LiBiCl4 (P21/c) was studied in r2SCAN, where its optical dielectric constant equals 3.91.

Within r²SCAN+rVV10, orthorhombic BaCuBr3 (barium copper bromide) (Ama2) is found to have a mean atomic volume of 28 Å³/atom.

rhombohedral Na3SbBr6 (R-3) was studied in r²SCAN+rVV10, calibrated, where its ¹²¹Sb Mössbauer isomer shift equals -9.91 mm/s.

orthorhombic K2CuP (potassium copper phosphide) (Cmcm) (gap: own, wavelength: 589, thickness: 500) was studied in r²SCAN+rVV10 with independent particles and r²SCAN+rVV10's gap, where its high-frequency dielectric constant ε_∞ in the independent-particle approximation equals 6.68.